| Crystal | Symmetry | Case | Theory | Result |
|---|---|---|---|---|
| BaPdSi3 | I4mm, no. 107 | (100)-oriented surface, 4.4 Å slab | AM05 | theoretical band gap 0.00 eV |
| Rb2KOCl | Cmcm, no. 63 | neutral Li_i, 30-atom supercell | hybrid DFT (HSE06) | theoretical widest gap near the Fermi level 2.087 eV; theoretical gap between filled and empty levels 0.000 eV |
| Nb2W2S7Te | P3m1 | Sb substituting for W (site 2 of 2), 1 in 6 | MS0 | density of states within about 0.4 eV of the Fermi level 0.485 states/eV per atom |
| Tl3GaS4 | I422, no. 97 | - | DFT (PBEsol) | highest zone-centre vibration of the computed cell 298.3 cm⁻¹ |